LaPd2Al (Pmmn) by DFT (PBEsol) → bulk modulus B0 86 GPa
AgAuS (P2_1/m) by SevenNet-l3i5+D3(BJ) (machine-learned potential) → bulk modulus B0 39 GPa
BaYZn3Ag (Cc) by PET-OMat-S (machine-learned potential) → bulk modulus B0 45 GPa
Zr3W2 (I4/mmm) by DFT (PBEsol) → bulk modulus B0 135 GPa
ScRhAu4 (C2/m) by PET-OMAD-S (machine-learned potential) → bulk modulus B0 166 GPa
HfZrSe2Te2 (P2/m) by rev-vdW-DF2 → bulk modulus B0 30 GPa
K2SrO2 (P-3m1) by DFT (PBEsol) → bulk modulus B0 11 GPa
In3Al2SbTe6 (C2/m) by r2SCAN meta-GGA → bulk modulus B0 34 GPa
Sr2IrCuN2 (Pmmm) by HSE06 hybrid DFT → bulk modulus B0 102 GPa
Zn2Ge2PAs3 (C2) by MACE-MPA-0+D3(BJ) (machine-learned potential) → bulk modulus B0 76 GPa
Zn2Sn2PAs3 (C2) by MACE-MPA-0 (machine-learned potential) → bulk modulus B0 63 GPa
Ta4Cu3 (P6/mmm) by PET-MAD-S 1.6 (machine-learned potential) → bulk modulus B0 175 GPa